Calculated properties

Crystal & Case & Theory & Shortest nonbonded distance from adsorbate Si to surface S [Å] & Largest change in Si-Cl bond length on adsorption [Å] & Largest change in Si-H bond length on adsorption [Å] \\
\hline
SiH$_{2}$Cl$_{2}$ on SH/H-terminated Ge(100)-(2×1), one of each per dimer, with the SH groups all on one side of the dimer row & molecularly adsorbed at 0.78 per nm² & r2SCAN+rVV10 & 3.53 & 0.014 & -0.007 \\